Computed values

Calculations on Sn3PbS3Se in Pmmm, #47 with r2SCAN+SOC yield a cell volume per atom of 25.5 A^3/atom.
With HSE06, we obtain for HfPt2Au in I4/mmm (remark: without LO-TO splitting) a maximum zone-center phonon frequency (no LO-TO splitting) of 149 cm^-1.
Calculations on LiCa2SbO in P4/mmm, #123 with r2SCAN yield a me* of 0.16 m0.
With PBEsol, we obtain for Ga2AsSb in Pmn21, #31 a formation enthalpy of -0.20 eV per atom.
Calculations on Ga5NAs4 in I-4m2, #119 with GW (G₀W₀@r2SCAN) yield a calculated energy band gap of 0.81 eV.
With PET-OMAD-S (machine-learned potential), we obtain for TiGeO4 in I-4m2, #119 (-2% biaxial strain in the (001) plane) a cell volume per atom of 10.9 A^3/atom.
Calculations on Cs2Cd2SSe2 in C2/m, #12 (-2% biaxial strain in the (100) plane) with TASK yield a calculated minimum direct band gap of 2.947 eV.
Calculations on Cd2InAl3O8 in R-3m, #166 with r2SCAN+D3(BJ)-ATM (remark: doubtful: it includes the strain energy of another functional's geometry) yield a formation enthalpy of -2.46 eV per atom.
With PBEsol, we obtain for CaNiPd in Imma, #74 a cell volume per atom of 16.5 A^3/atom.
Calculations on ZrTi2N in Cmmm, #65 with PBEsol yield a cell volume per atom of 14.7 A^3/atom.
With r2SCAN, we obtain for Mo2Cr3Fe in R-3m, #166 (+3% uniaxial strain along [11-20]) a ⟨ε⊥⟩ of -0.970 %.
With PBEsol, we obtain for SrPdTe in P-6m2, #187 a formation enthalpy of -1.15 eV per atom.
Calculations on La2IrRh in Fm-3m, #225 with PBEsol yield a formation enthalpy of -0.54 eV per atom.
Calculations on 3R-MoSSe (-0.75% biaxial strain in the (0001) plane) with r2SCAN+D3(BJ) yield an E_strained − E_unstrained of 1.886 meV/atom and a mean in-plane stress σ∥ (positive = tensile) of -1.975 GPa.
With r2SCAN, we obtain for Mg2CdHgSe4 in Pm, #6 (+1% biaxial strain in the (100) plane) (remark: doubtful) a ⟨ε∞⟩ of 5.579 and a direction-averaged n(0) of 2.362.
With BEEF-vdW, we obtain for KAu2PSe4 in I222, #23 (at 6 GPa) a calculated energy band gap of 0.24 eV.
With PBEsol, we obtain for NaZnSH in R-3m (on the lattice of NaZnSeH) a static dielectric constant of 12.2.
Calculations on Mg2IrPtCu4 in I4/mmm, #139 with PBEsol yield a formation enthalpy of -0.22 eV per atom.
Calculations on SiGe in P3m1, #156 (at 4.5 GPa) with PBEsol yield a cell volume per atom of 20.2 A^3/atom.
With PBEsol, we obtain for In3AlSb4 in Pm, #6 (on the lattice of Ga3AlSb4) a lowest zone-center optical phonon frequency (negative if imaginary) of -31.31 cm^-1.
With BEEF-vdW, we obtain for KLaO2 in P63/mmc a formation enthalpy of -2.74 eV per atom.
Calculations on PbIn4P4Se in R3m, #160 (on the lattice of CdIn4P4Se) with HSE06 yield a lowest zone-center optical phonon frequency (negative if imaginary) of -34.69 cm^-1.
Calculations on LaPdMnGe2 in F222, #22 with LDA yield a magnetization M of 0.68 μB/atom.
Calculations on La2Rh in P-3m1, #164 with PBEsol yield a single-crystal elastic constant C13 of 12.97 GPa, a single-crystal elastic constant C33 of 35.65 GPa, a single-crystal elastic constant C44 of 8.62 GPa, a ħω_p (directional average) of 3.962 eV, an in-plane Drude plasma frequency of 4.094 eV and an intraband plasma energy for polarisation parallel to the c axis of 3.684 eV.